DFT results

1. Zr<sub>2</sub>Ta<sub>2</sub>Pt [I4/mmm]: DFT-r2SCAN ab-plane electron-phonon resistivity at 300 K 26.43 μΩ-cm, c-axis electron-phonon resistivity at 300 K 37.81 μΩ-cm, electron-phonon coupling constant λ 0.626, electron mean free path (EMFP) at 300 K 3.647 nm
2. Pt<sub>2</sub>B [P6<sub>3</sub>/mmc], under biaxial strain of +0.75% in the (0001) plane: DFT-HSE06 (remark: without LO-TO splitting) highest phonon wavenumber at q = 0 (without LO–TO splitting) 518 cm⁻¹